Calculated properties

r2SCAN-D4//ωB97X-D3(BJ) predicts that Ru(CO)4(OH2) → Ru(CO)3(OH2) + CO (gas phase) (remark: not checked against measurements) has a ΔE_diss(0 K) of 1.24 eV. ωB97M-V//ωB97X-D3(BJ) predicts that the unimolecular decomposition of AlH2(NH3)(g) to AlH(NH3)(g) and H(g) (remark: not checked against measurements) has a ΔE_diss(0 K) of 2.36 eV. CCSD(T)//ωB97X-D3(BJ) gives the gas-phase dissociation SeH(OEt) → SeH + OEt (remark: not checked against measurements; a structure keeps a stray imaginary mode) a ΔE_diss(0 K) of 2.20 eV. CCSD(T)//ωB97X-D3(BJ) gives the gas-phase dissociation PHMe2 → PMe2 + H (remark: not checked against measurements) a ΔE_diss(0 K) of 3.38 eV. ωB97M-V//ωB97X-D3(BJ) gives RuI(CO)3 → RuI(CO)2 + CO (gas phase) (remark: not checked against measurements) a ΔE_diss(0 K) of 1.30 eV. B2GP-PLYP-D3(BJ)//ωB97X-D3(BJ) gives the gas-phase dissociation Ir(C5Me5)(C2H4) → Ir(C5Me5) + C2H4 (remark: not checked against measurements; a ground state's spin is unsure) a ΔE_diss(0 K) of 3.19 eV. B2GP-PLYP-D3(BJ)//ωB97X-D3(BJ) predicts that the unimolecular decomposition of (SiH3)2O(g) to SiH2(OSiH3)(g) and H(g) (remark: not checked against measurements) has a ΔE_diss(0 K) of 3.86 eV. r2SCAN-D4//ωB97X-D3(BJ) gives the gas-phase dissociation HfF3(NMe2) → HfF3 + NMe2 (remark: not checked against measurements) a ΔE_diss(0 K) of 3.90 eV. PBE0-D3(BJ)//ωB97X-D3(BJ) predicts that the gas-phase dissociation MoCp(NH2) → MoCp + NH2 (remark: not checked against measurements) has a ΔE_diss(0 K) of 4.17 eV. ωB97M-V//ωB97X-D3(BJ) predicts that the gas-phase dissociation IrCp(SMe2) → IrCp + Me2S (remark: not checked against measurements; a ground state's spin is unsure) has a ΔE_diss(0 K) of 2.00 eV. PBE0-D3(BJ)//ωB97X-D3(BJ) gives the gas-phase dissociation ZnMe → Zn + CH3 (remark: not checked against measurements) a ΔE_diss(0 K) of 0.70 eV. B2GP-PLYP-D3(BJ)//ωB97X-D3(BJ) gives the gas-phase dissociation Mo(NtBu)(OH)2 → Mo(NtBu)(OH) + OH (remark: not checked against measurements; a ground state's spin is unsure) a ΔE_diss(0 K) of 4.38 eV. ωB97M-V//ωB97X-D3(BJ) gives the gas-phase dissociation InEtCl2 → InEtCl + Cl (remark: not checked against measurements) a ΔE_diss(0 K) of 3.93 eV. B2GP-PLYP-D3(BJ)//ωB97X-D3(BJ) gives the gas-phase dissociation Zn(SiMe3)2 → Zn(SiMe3) + SiMe3 (remark: not checked against measurements) a ΔE_diss(0 K) of 2.66 eV. CCSD(T)//ωB97X-D3(BJ) gives AlBr3(C2H4) → AlBr3 + C2H4 (gas phase) (remark: not checked against measurements) a ΔE_diss(0 K) of 0.47 eV. ωB97M-V//ωB97X-D3(BJ) predicts that the unimolecular decomposition of BOF2(g) to BF2(g) and O(g) (remark: not checked against measurements) has a ΔE_diss(0 K) of 5.79 eV.